First-principles data

| formula | space group | case | functional | remark | result |
|---|---|---|---|---|---|
| orthorhombic ordered In0.625Sc0.375N | Cmm2, No. 35 | - | LDA | - | computed smallest direct gap 1.065 eV |
| trigonal HfSSe | P3m1, No. 156 | under uniaxial strain of +1.5% in the [1-100] direction | rev-vdW-DF2 | without LO-TO splitting | top optical phonon 298 cm⁻¹ |
| hexagonal CuCsI3 | P6_3/mmc, No. 194 | - | MACE-MPA-0 (machine-learned potential) | - | energy of formation -0.79 eV per atom |
| rhombohedral zinc silicon nitride | R3m, No. 160 | biaxially strained by +1.5% in the (0001) plane, cell otherwise fixed | PBE | - | computed band gap 0.44 eV |